First-principles data

When Mg2WO5 (Cmcm) (temperature: 300, carriers: holes, doping: 19) is calculated with r2SCAN, the AMSET input longitudinal modulus is 217 GPa.

We ran strained cells' stresses (r2SCAN+rVV10) on Tl2SiTe2Se (P21/c) (temperature: 600, bands: hse06, carriers: electrons, doping: 19) and found that its AMSET input longitudinal modulus is 34 GPa.